First-principles data

r²SCAN gives the (10-10) surface of Bi3(TeO6)(BO3) (space group P63) (ending in 2 O over O, from the bulk band edges) an electron affinity of 3.57 eV.

HSE gives tetragonal Ta$_{2}$La$_{3}$N$_{5}$Se$_{2}$ (110) (space group I4/mmm, No. 139) (top layer half a layer of N, then La$_{3}$Ta$_{2}$NSe$_{2}$, from the bulk band edges) an electron affinity of 4.36 eV.

HSE predicts that the (100) surface of orthorhombic tantalum pentoxide (Ta$_{2}$O$_{5}$) (space group Pbam, No. 55) (top layer O, then Ta, from the bulk band edges) has an electron affinity of 3.45 eV. In experiments on Ta2O5 (phase not stated), the electron affinity is 3.3 eV.

HSE predicts that rhombohedral PtMgBa$_{3}$O$_{6}$ (01$\bar{1}$2) (space group R$\bar{3}$c, No. 167) (top layer O, then BaMg, from the bulk band edges) has an electron affinity of 0.20 eV.